DFT results

r2SCAN meta-GGA run on RbInP2O7 [P21/c] finished: linear pressure coefficient of Eg = 68.7 meV/GPa, calculated band gap volume deformation potential = -3.52 eV, calculated change in the smallest direct energy gap per unit volumetric strain = -3.02 eV, bulk modulus B = 51.3 GPa
r2SCAN+rVV10 run on PtI3 [C2/c] finished: linear pressure coefficient of Eg = 3.0 meV/GPa, calculated band gap volume deformation potential = -0.06 eV, calculated change in the smallest direct energy gap per unit volumetric strain = -0.06 eV, bulk modulus B = 21.3 GPa
r2SCAN+rVV10 run on CsCl-type RbBr finished: linear pressure coefficient of Eg = 209 meV/GPa, calculated band gap volume deformation potential = -4.10 eV, calculated change in the smallest direct energy gap per unit volumetric strain = -4.10 eV, bulk modulus B = 19.6 GPa; vs experiment: bulk modulus = 14.8 GPa (CsCl structure, high-pressure phase, equation-of-state fit extrapolated to zero pressure, high-pressure X-ray diffraction); RbBr (NaCl structure, Fm-3m): pressure slope of the gap = 179 meV/GPa (from shift of lowest exciton absorption peak, up to 3 kbar, UV absorption under pressure)
r2SCAN meta-GGA run on orthorhombic CaSe2O5 [Pbca] finished: linear pressure coefficient of Eg = -63.4 meV/GPa, calculated band gap volume deformation potential = 2.06 eV, calculated change in the smallest direct energy gap per unit volumetric strain = 2.03 eV, bulk modulus B = 32.4 GPa
r2SCAN meta-GGA run on cotunnite HfO2 [Pnma] finished: linear pressure coefficient of Eg = -6.1 meV/GPa, calculated band gap volume deformation potential = 1.50 eV, calculated change in the smallest direct energy gap per unit volumetric strain = 1.50 eV, bulk modulus B = 248 GPa; vs experiment: bulk modulus = 340 GPa (PbCl2 type)
r2SCAN meta-GGA run on triclinic NaCa2Si3O8(OH) [P-1] finished: linear pressure coefficient of Eg = 56.7 meV/GPa, calculated band gap volume deformation potential = -5.16 eV, calculated change in the smallest direct energy gap per unit volumetric strain = -5.09 eV, bulk modulus B = 90.9 GPa
r2SCAN+rVV10 run on monoclinic FeTa2S6 [Cm] finished: linear pressure coefficient of Eg = -17.0 meV/GPa, calculated band gap volume deformation potential = 0.63 eV, calculated change in the smallest direct energy gap per unit volumetric strain = 0.17 eV, bulk modulus B = 37.2 GPa
r2SCAN+U run on monoclinic Co3(AsO4)2 [P2_1/c] finished: linear pressure coefficient of Eg = 3.8 meV/GPa, calculated band gap volume deformation potential = -0.46 eV, calculated change in the smallest direct energy gap per unit volumetric strain = -0.31 eV, slope of ln(magnetic moment) vs. ln(volume) = 0.04, bulk modulus B = 123 GPa
r2SCAN+rVV10 run on orthorhombic ZrSe2Cl12 [Fdd2] finished: linear pressure coefficient of Eg = 19.6 meV/GPa, calculated band gap volume deformation potential = -0.26 eV, calculated change in the smallest direct energy gap per unit volumetric strain = -0.24 eV, bulk modulus B = 13.4 GPa
r2SCAN+rVV10 run on monoclinic Sr6Sb2AsP [P2_1/c] finished: linear pressure coefficient of Eg = 45.5 meV/GPa, calculated band gap volume deformation potential = -1.56 eV, calculated change in the smallest direct energy gap per unit volumetric strain = -1.56 eV, bulk modulus B = 34.3 GPa
r2SCAN meta-GGA run on monoclinic CaZnSiO4·H2O [Cc] finished: linear pressure coefficient of Eg = 51.9 meV/GPa, calculated band gap volume deformation potential = -4.94 eV, calculated change in the smallest direct energy gap per unit volumetric strain = -4.94 eV, bulk modulus B = 95.2 GPa
r2SCAN+U+rVV10 run on monoclinic CoBr2·2H2O [C2/m] finished: linear pressure coefficient of Eg = 2.3 meV/GPa, calculated band gap volume deformation potential = -0.05 eV, calculated change in the smallest direct energy gap per unit volumetric strain = -0.18 eV, slope of ln(magnetic moment) vs. ln(volume) = 0.02, bulk modulus B = 20.4 GPa